Calculated properties

When Zr4O5N2 (Fmm2) is calculated with r2SCAN, the shear modulus is 101 GPa and the Young's modulus is 260 GPa. We ran HSE06 on AlLiSi7As2 (C2/m) and found that its lattice thermal conductivity along a at 300 K by the Boltzmann equation in HSE06 is 3.30 W/(m K), its lattice thermal conductivity along b at 300 K by the Boltzmann equation in HSE06 is 19.52 W/(m K), its lattice thermal conductivity along c at 300 K by the Boltzmann equation in HSE06 is 17.03 W/(m K), its free path beyond which half of the heat is carried at 300 K by the Boltzmann equation in HSE06 is 60.6 nm, its mean lattice thermal conductivity with one isotope of each element at 300 K by the Boltzmann equation in HSE06 is 13.50 W/(m K) and its share of the heat-carrying phonons' scattering that is by four-phonon collisions at 300 K by the Boltzmann equation in HSE06 is 17.7 %.